## Ti4Al3 (space group I4/mmm)
PET-OMat-S (machine-learned potential) results
formation energy: -0.22 eV per atom

## Mg2ScZn6 (space group P6/mmm), on the lattice of Mg2TiZn6
PBEsol results
phonon-limited resistivity at 300 K: 17.8 μΩ cm